DFT results

| Formula | Symmetry | System | Functional | Computed band gap Eg [eV] |
|---|---|---|---|---|
| Rb2HfCl4Br2 | C2/m | on the lattice of Cs2HfCl4Br2 | TASK | 4.97 |